Simulation summary

We ran rev-vdW-DF2//r²SCAN+rVV10 on atomic N adsorbed on hydroxylated bixbyite Y2O3(111), with 3.1 bridging OH per nm² (θ = 0.52 nm⁻²) (remark: not checked against measurements; a bond of the surface opens) and found that its adsorption energy E_ads (negative = exothermic) is -2.24 eV and its adsorption energy relative to ½ N2 is 2.92 eV.